Calculated properties

Al2O3 layer on the 4H-SiC(0001) surface, added F atom (bonded to 1 C at 1.48 Å and 1 Al at 2.15 Å with an angle of 112°; 0.4 Å into the amorphous Al2O3 from the interface at the C face (000-1) of 4H-SiC) at a C dangling bond (backed by three Si) with added F (charge 0; 0.4 Å into the 4H-SiC from the interface at the C face (000-1) of 4H-SiC) in a stack
functional: HSE06 ΔSCF
remark: atoms' shifts narrowly missed their lab check; one small model of the interface; includes a wider rearrangement of the stack
F 1s core-electron binding energy (CEBE) from the 4H-SiC VBM, with one-line calibration to experiment: 685.25 eV

amorphous InGaZnO4 surface with OH at an areal density of 6.9 nm⁻², F atom (in F4HMoO; bonded to Mo; accepting an H bond from O; one of 4 alike) of the adsorbed product of the step O-MoF5* + H2O → O-MoF4(OH)* + HF (earlier: MoF6 binds at O-H and loses F as HF), coverage 0.86 per nm²
functional: HSE06 ΔSCF on r2SCAN+rVV10 geometries
remark: its lab check passed, but had no case like this; one small patch, and a learned potential made the glass; the surface is metastable, as it has a lower form; the product may have lower forms
F 1s binding energy (referenced to the vacuum level of the adsorbate-free surface, calibrated to one measured line): 689.56 eV

AlN (0001) face with adsorbed fluorine (F/top-layer Al atomic ratio = 0.75), surface F atom (bonded to Al, and to Zn of the adsorbate; 0.1 Å below the adsorbate-free surface's top heavy atom) beside intact adsorbed ZnEt2, coverage 1.00 per nm²
functional: HSE06 ΔSCF on r2SCAN+rVV10 geometries
remark: its lab check passed, but had no case like this; the slab has an unscreened polarization field; the slab's own field lowers the top's lines by roughly 0.55 eV against the substrate's; at best metastable, as a reacted form is lower; a bond of the surface opens
F 1s binding energy (referenced to the vacuum level of the adsorbate-free surface, calibrated to one measured line): 691.67 eV

clean β-Si3N4(0001) surface, F atom (bonded to Si of the surface; F-surface Si 1.57 Å) of the adsorbed product of the step WF5* → WF4* + F* (earlier: WF6 dissociates at its bond to F), coverage 0.67 per nm²
functional: HSE06 ΔSCF on r2SCAN+rVV10 geometries
remark: its lab check passed, but had no case like this; the surface is metastable, as it has a lower form; the product may have lower forms
F 1s binding energy (referenced to the vacuum level of the adsorbate-free surface, calibrated to one measured line): 690.73 eV

hydroxylated hexagonal La2O3(0001) (10.0 OH/nm²), F atom (bonded to 3 La of the surface) of reacted ClF3 (split into ClF2 (on La) and F (on La)), coverage 0.83 per nm²
functional: PBEsol ΔSCF on r2SCAN+rVV10 geometries
remark: its lab check passed, but had no case like this; one of several forms of this termination; the surface is metastable, as it has a lower form; other products may be lower; a little less sure, as it converged slowly
F 1s binding energy (referenced to the vacuum level of the adsorbate-free surface, calibrated to one measured line): 687.49 eV

clean CoSi2(111) with the surface stacking sequence Si/Co/Si, F atom (bonded to Mo; 3.7 Å above the adsorbate-free surface's top heavy atom; one of 2 alike) of intact adsorbed MoF6, coverage 0.91 per nm²
functional: r2SCAN ΔSCF on r2SCAN+rVV10 geometries
remark: its lab check passed, but had no case like this; partly dissociated, with a bond stretched by over 18%; at best metastable, as a reacted form is lower
BE(F 1s) relative to the Fermi edge with single-line experimental calibration: 683.36 eV

F-terminated amorphous HfO2 (6.7 F nm⁻²), surface F atom (bonded to Hf; accepting an H bond from O; 1.6 Å below the adsorbate-free surface's top heavy atom) beside intact adsorbed MeOH, coverage 0.84 per nm²
functional: r2SCAN ΔSCF on r2SCAN+rVV10 geometries
remark: its lab check passed, but had no case like this; one small patch, and a learned potential made the glass; the surface is metastable, as it has a lower form; a bond of the surface opens
F 1s binding energy (referenced to the vacuum level of the adsorbate-free surface, calibrated to one measured line): 690.89 eV

amorphous HfO2 on amorphous SiO2, added F atom (bonded to 2 Hf at 2.07 to 2.24 Å with an angle of 139°; 0.3 Å into the amorphous SiO2 from the interface) at an O vacancy with added 2 F (charge 0; 0.8 Å into the amorphous HfO2 from the interface) in a stack
functional: PBEsol ΔSCF on HSE06 geometries
remark: atoms' shifts narrowly missed their lab check; one small model of the interface; includes a wider rearrangement of the stack
F 1s photoelectron binding energy Eb (from the a-HfO2 valence-band top, scale anchored to one experimental line): 683.09 eV

bare Ru(0001), F atom (bonded to Ti) of intact adsorbed TiF4, coverage 0.99 per nm²
functional: r2SCAN ΔSCF on r2SCAN+rVV10 geometries
remark: its lab check passed, but had no case like this
BE(F 1s) relative to the Fermi edge with single-line experimental calibration: 683.86 eV

hydroxylated α-Al2O3(0001) substrate with 5.1 × 10¹⁴ terminal and 5.1 × 10¹⁴ bridging OH groups per cm², F atom (bonded to Al of the surface; accepting an H bond from O) of reacted HF (split into F (on Al) and H2O (with OH from the slab, with no bond to the surface)), coverage 0.73 per nm²
functional: HSE06 ΔSCF on r2SCAN+rVV10 geometries
remark: its lab check passed, but had no case like this; other products may be lower
F 1s binding energy (referenced to the vacuum level of the adsorbate-free surface, calibrated to one measured line): 690.98 eV

clean (100)-oriented MgO surface, F atom (in F5W; bonded to W; one of 2 alike) of the adsorbed product of the step WF6 → WF5* + F*, coverage 0.71 per nm²
functional: PBEsol ΔSCF on r2SCAN+rVV10 geometries
remark: its lab check passed, but had no case like this; the product may have lower forms
F 1s binding energy (referenced to the vacuum level of the adsorbate-free surface, calibrated to one measured line): 688.97 eV

SiO2/4H-SiC (polar faces, model 4), added F atom (bonded to 1 Si at 1.61 Å; 0.4 Å into the amorphous SiO2 from the interface at the Si face (0001) of 4H-SiC) at a regular C-C bond with added 2 F (charge 0; 0.4 Å into the 4H-SiC from the interface at the Si face (0001) of 4H-SiC) in a stack
functional: PBEsol ΔSCF on HSE06 geometries
remark: atoms' shifts narrowly missed their lab check; one small model of the interface; a bond of the stack has broken; the named bond stays whole, and another breaks
F 1s core-electron binding energy (CEBE) from the 4H-SiC VBM, with one-line calibration to experiment: 684.76 eV